Computed values

- La2Sc2O in P4/mmm: r2SCAN shear modulus of elasticity 45 GPa, tensile modulus 109 GPa
- ZnY₂Si in #11: r2SCAN calculated E_gap 0.00 eV